{"compound": "tetragonal LaRhN", "space_group": "P4/mmm, tetragonal", "method": "phonons alone in PBEsol, at 300 K", "mean free path of electrons at 300 K [nm]": 10.7}
{"compound": "tetragonal K4Ba5W7O28", "space_group": "P-4, tetragonal", "method": "DFT (r2SCAN)", "static dielectric constant": 7.8}